We ran r²SCAN+rVV10 on a loss peak (mostly the O-H stretch of weakly hydrogen-bonded OH bonded to Si; the lower in wavenumber of 2 such) in the infrared difference spectrum (after less before, reacting groups only, field normal to the surface, 20 cm-1 line width) of the step O-H* + Ir(EtCp)(cod) → O-Ir(cod)* + EtCpH (cod = 1,5-cyclooctadiene) on Q³ α-cristobalite SiO<sub>2</sub>(101) surface (4.9 SiOH nm⁻²) (1.6 nm² per periodic cell) (remark: such values missed their lab check in r2SCAN+rVV10; the product may have lower forms) and found that its harmonic wavenumber is 3697 cm-1.